Computed values

Formula	Space group	Case	Theory	Remark	Relative energy ΔE with respect to the most favorable terrace site [eV]
Cu	Fm-3m	adsorbed H* on the (100) facet, unreconstructed vicinal (9 -1 1) face with terraces 11.4 Å across, ledges along [011] decorated with one H per 7.6 Å, each binding to 2 Cu in the edge row and 1 Cu at the foot of the ledge	DFT (PBEsol)	not checked against measurements	-0.03